Simulation summary

formula; system; theory; remark; computed electronic band gap of the thin slab in the transition structure, with surface states included [eV]
a-SiO2 (4.1 OH/nm²); "etch step (*O)Si(OH)3 + H2O(g) + H2O(g) → *OH + H2O(g) + Si(OH)4(g) (H2O breaking the last Si-O back bond, with a second H2O as the proton's relay; once the site has reacted with 2 H2O), Si center with Si-O distances of 1.62, 1.63, 1.63 and 1.63 Å before reaction, 1.63 Å bond cleaved, 1.45 nm² simulation cell"; HSE06-D3(BJ)//r2SCAN+rVV10; "one patch of a glass that a learned potential made; one site of one small amorphous model; the saddle may be that of another motion; the surface is metastable, as it has a lower form"; 7.00